We ran HSE06 ΔSCF on r2SCAN+rVV10 geometries on a C atom (in C4H12NSi; bonded to 2 H, N and C; one of 2 alike) of reacted SiH2(NEt2)2 (split into C4H12NSi (on O) and C4H10N (on Si)) on dried amorphous SiO2 surface with strained, exposed Si and a free OH density of 1.4 nm⁻² (adsorbed at an areal density of 0.69/nm²) (remark: its lab check passed, but had no case like this; one small patch, and a learned potential made the glass; the surface is metastable, as it has a lower form; other products may be lower) and found that its binding energy Eb of the carbon 1s level with respect to the vacuum level of the surface without adsorbates (calibrated to one measured line) is 291.43 eV.